Computed values

InGaZnO₄ quenched into the amorphous state at 3 K ps⁻¹, Zn atom (neighbours O at 1.87, 1.89 and 1.97 Å; nearest metal Ga at 2.95 Å; 2.3 Å from the defect) at an O vacancy (charge +2; the missing O was bonded to 1 In, 1 Ga and 1 Zn; nearest metals Zn at 2.3 Å, Zn at 2.8 Å, Ga at 3.0 Å, Ga at 3.0 Å and In at 3.2 Å) | HSE06 on r²SCAN geometries (remark: such values missed their lab check; a learned potential made the glass) | C_Q(⁶⁷Zn) 55.1 MHz | quadrupolar asymmetry parameter η_Q 0.37